Simulation summary

- Si0.5Ge0.5(100)-(2×1), with one H on each dimer atom, etch step H(g) → H (on its neighbour Si), with the surface's Si-Si parted (the first reaction of H• near the Ge-Si dimer bond of (*Ge)2(*SiH)GeH), 1.22 nm² cell: r2SCAN+rVV10 (remark: one random arrangement of the alloy) zero-point correction to the reaction energy (from the separated reactants to the product) 0.19 eV
- α-cristobalite SiO$_2$(101) slab terminated by 4.9 single Si–OH groups per nm² of surface, etch step (*O)3Ti(OH) + HF(g) + H2O(g) → (*O)3TiF + H2O(g) + H2O(g) (HF replacing OH, with H2O as the proton's relay; Ti in place of the reacting Si atom), A$_{cell}$ = 1.63 nm²: r2SCAN+rVV10 zero-point correction to the reaction energy (from the separated reactants to the separated products) 0.02 eV
- Si(111) with one H bonded to every outermost Si atom, etch step (*Si)SiF3 + F(g) → *Si• + SiF4(g) (F• breaking the last Si-Si back bond; once the site has reacted with 2 HF), 1.15 nm² slab cell: r2SCAN+rVV10 zero-point correction to the reaction energy (from the separated reactants to the separated products) 0.05 eV
- bare GaN(0001)-2×2 surface with Ga adatoms, reaction Al(CH3)3(g) → Al(CH3)2* + CH3* (dissociative adsorption; Al(CH3)2 goes to the Ga rest atom and CH3 to the Ga adatom) at an adatom and the nearest rest atom (bare Ga and bare Ga), in-plane supercell area 1.05 nm²: r2SCAN+rVV10 zero-point correction to the reaction energy (from the separated reactants to the product) 0.01 eV
- Co(0001) with 1.2 I/nm² on the terrace, etch step *Co + *I → CoI(g) (the Co is an adatom, and takes I from the terrace), 0.84 nm² slab cell: r2SCAN+rVV10 (remark: the open-shell product is less sure) zero-point correction to the reaction energy (to the separated products) -0.03 eV
- hydrogenated amorphous silicon nitride (SiN:H) with 20% H (modelled as Si44N62H26), reaction Si-H + H2 → Si-H + H2 of one molecule with one Si-H bond, at one 1.47 Å bond picked as typical, with the attacked Si bonded to 1 H and 3 N, and the leaving H to 1 Si: r2SCAN+rVV10 (remark: the glass is a bond-switching model; an exchange, so it measures only a rearrangement of the glass) zero-point correction to the reaction energy (from the free gas and the empty glass, with the by-product removed to the gas) 0.00 eV
- amorphous Al3O3N, reaction Al-N + H2O → Al-OH + H-N of one molecule with one Al-N bond, at one 1.78 Å bond picked as typical, with the attacked Al bonded to 2 O and 2 N, and the leaving N to 4 Al at angles of 94°, 110° and 116° to the bond: r2SCAN+rVV10 (remark: a learned potential made the glass; other bonds change too; the attacked bond doesn't fully break) zero-point correction to the reaction energy (from the free gas and the empty glass) 0.14 eV
- amorphous Si4O5N2, reaction Si-O + NH3 → Si-NH2 + H-O of one molecule with one Si-O bond, at one 1.67 Å bond picked for a low transition state and for a low product, with the attacked Si bonded to 3 O and 1 N, and the leaving O to 2 Si at an angle of 91° to the bond: r2SCAN+rVV10 (remark: a learned potential made the glass; other bonds change too) zero-point correction to the reaction energy (from the free gas and the empty glass) 0.14 eV
- clean Si(001)-(2×1) surface with one P substituted just below the reaction site, reaction BH3(g) → BH2* + H* (dissociative adsorption) at the two atoms of one dimer (bare Si and bare Si), in-plane supercell area 2.36 nm²: r2SCAN+rVV10 zero-point correction to the reaction energy (from the separated reactants to the product) 0.08 eV
- W(110) with 0.9 Cl per nm² on its terrace, etch step *WOCl + *Cl → WOCl2(g) (the W is an adatom, and takes Cl from the terrace), 1.13 nm² cell: r2SCAN+rVV10 (remark: the open-shell product is less sure) zero-point correction to the reaction energy (to the separated products) -0.04 eV
- H-precovered 4H-SiC(000$\bar{1}$) surface with bilayer steps, bare only where the reaction needs open sites, reaction SiCl2(g) → SiCl2* (addition to dangling bonds; one Si atom bonds to the bare site) at a bare Si atom at a step's edge, with an H-terminated Si neighbour, 2.62 nm² supercell: r2SCAN+rVV10 zero-point correction to the reaction energy (from the separated reactants to the product) 0.05 eV
- otherwise hydrogen-covered germanium (110) surface, reaction GaCl3(g) → GaCl2* + Cl* (dissociative adsorption) at two bonded surface atoms (bare Ge and bare Ge), in-plane supercell area 1.36 nm²: r2SCAN+rVV10 zero-point correction to the reaction energy (from the separated reactants to the product) 0.03 eV
- (0001)-oriented beta-Si$_3$N$_4$ with surface concentrations of 6.0 NH$_2$/nm2 and 6.0 NH/nm2, reaction N-SiH(NMe2)2* + NH2 → N-Si(NMe2)2* + NH3 (hydrogen abstraction by a radical; following N-H* + SiH(NMe2)3 → N-SiH(NMe2)2* + HNMe2; the grafted Si is bonded to one NH of the surface), A$_{cell}$ = 1.50 nm²: r2SCAN+rVV10 zero-point correction to the reaction energy (from the separated reactants to the separated products) 0.16 eV
- hydroxylated monoclinic HfO2(-111), with 2.3 terminal OH and 2.3 bridging OH per nm², reaction O-H* + MoCl5 → O-MoCl4* + HCl (first ligand exchange), 1.31 nm² cell: r2SCAN+rVV10 (remark: other bonds change too) zero-point correction to the reaction energy (from the separated reactants to the separated products) -0.13 eV
- amorphous AlN, reaction Al-N + H2 → Al-H + H-N of one molecule with one Al-N bond, at one 2.06 Å bond picked as typical, with the attacked Al bonded to 4 N, and the leaving N to 5 Al at angles of 90°, 96°, 110° and 154° to the bond: r2SCAN+rVV10 (remark: a learned potential made the glass; other bonds change too; the molecule falls apart with no barrier; includes a lasting rearrangement of the glass) zero-point correction to the reaction energy (from the free gas and the empty glass) 0.30 eV
- fluorinated α-Al2O3(0001), with 15.3 bridging F per nm², etch step *AlF3 + *O + HF(g) + H2O(g) → *AlF3-F + *O-H + H2O(g) (HF splitting its H-F bond over AlF3 and O, with H2O as the proton's relay), 1.37 nm² cell: r2SCAN+rVV10 (remark: a surface atom is also pulled from its site) zero-point correction to the reaction energy (from the separated reactants to the separated products) 0.12 eV